First-principles data

Task: estimate the r2SCAN+rVV10 result for the ligand transfer O* + Hacac → O-H* + acac*, which hands acac to a top W atom (originally bonded to 5 O) on bare monoclinic WO3(001) (1.08 nm² cell) (remark: its electronic state is in doubt; the saddle covers only part of the step; the saddle may be that of another motion).
Answer: Bader charge of the reacting W atom at the transition state 3.12 e and Bader charge of the reacting H atom at the transition state 0.63 e

Q: What does r2SCAN+rVV10 give for the reaction O-WF3(OH)2* + H2O → O-WF2(OH)3* + HF (co-reactant's ligand exchange; following O-H* + WF6 → O-WF5* + HF and then O-WF5* + H2O → O-WF4(OH)* + HF and then O-WF4(OH)* + H2O → O-WF3(OH)2* + HF; the grafted W is bonded to one O of the surface) on (101) surface of α-cristobalite SiO2 with 4.9 Q³ silanols per nm² (simulation cell of area 1.63 nm²) (remark: charges from the smooth valence density)?
A: The Bader charge of the reacting W atom at the transition state is 3.19 e, the Bader charge of the reacting F atom at the transition state is -0.79 e, the Bader charge of the reacting O atom at the transition state is -1.26 e and the Bader charge of the reacting H atom at the transition state is 0.69 e.